First-principles data

* HfZr2Cu4Si4 (Immm, No. 71): r²SCAN zz component of the Hf electric-field-gradient tensor in its principal axis system 7.23 ×10²¹ V/m², (V_xx − V_yy)/V_zz at the Hf site 0.94, absolute value of the nuclear quadrupole coupling constant of hafnium 589 MHz, highest nuclear quadrupole resonance frequency of hafnium 114 MHz, zz component of the Zr electric-field-gradient tensor in its principal axis system 2.16 ×10²¹ V/m², (V_xx − V_yy)/V_zz at the Zr site 0.39